Calculated properties

compound & case & functional & remark & result \\
\hline
CH(ads) layer on TiSi$_{2}$(131) (C54 phase, Si/Ti-term., a < b < c) & slab cell with a surface area of 1.11 nm² & optB88-vdW//rev-vdW-DF2 & not checked against measurements & mean formation energy per adsorbate (0.9 per nm², against CH4(g) and H2(g)) 0.72 eV; mean formation energy per adsorbate (3.6 per nm², against CH4(g) and H2(g)) 0.81 eV; mean formation energy per adsorbate (5.4 per nm², against CH4(g) and H2(g)) 0.89 eV; mean formation energy per adsorbate (7.2 per nm², against CH4(g) and H2(g)) 0.96 eV; mean formation energy per adsorbate (9.0 per nm², against CH4(g) and H2(g)) 1.08 eV \\
adlayer of MoCp on Mo/Si-terminated tetragonal MoSi2(110) & slab cell with a surface area of 1.61 nm² & RPBE//rev-vdW-DF2 & not checked against measurements; at best metastable in rev-vdW-DF2; a forced packing, past saturation & mean formation energy per adsorbate (5.6 per nm², against Mo(s), CH4(g) and H2(g)) 8.02 eV \\
OH overlayer on Mo(111) & slab cell with a surface area of 1.2 nm² & RPBE//rev-vdW-DF2 & the surface itself rearranges; at best metastable in rev-vdW-DF2 & mean formation energy per adsorbate (14.1 per nm², against H2O(g) and H2(g)) -0.56 eV \\
CN overlayer on Ru(0001) & slab cell with a surface area of 1.02 nm² & optB88-vdW//rev-vdW-DF2 & - & mean formation energy per adsorbate (8.8 per nm², against CH4(g), NH3(g) and H2(g)) 2.23 eV; mean formation energy per adsorbate (9.8 per nm², against CH4(g), NH3(g) and H2(g)) 2.41 eV; mean formation energy per adsorbate (13.8 per nm², against CH4(g), NH3(g) and H2(g)) 3.11 eV \\